Simulation summary

Li on Cd's site in Cd4ZnTe5 (space group R3m) was studied in the study of a defect (r2SCAN+rVV10, against HSE06's band edges), where its defect formation enthalpy at mid-gap EF under the growth conditions most favourable to the defect equals 0.10 eV. The F_Te defect in NiAs-type magnesium telluride was studied in the study of a defect (r2SCAN+rVV10, against HSE06's band edges), where its defect formation enthalpy at mid-gap EF under the growth conditions most favourable to the defect equals 0.88 eV. Within the study of a defect (r2SCAN+rVV10, against HSE06's band edges), the Zn_i defect in ordered InAs0.75P0.25 (space group P-43m) is found to have a defect formation enthalpy at mid-gap EF under the growth conditions most favourable to the defect of 0.92 eV and a midgap interstitial formation energy E_form relative to the elemental phase of 0.92 eV. The H_i defect in Sr3Al2As4 (space group C2/c) was studied in the study of a defect (r2SCAN+rVV10, against HSE06's band edges), where its defect formation enthalpy at mid-gap EF under the growth conditions most favourable to the defect equals 0.86 eV.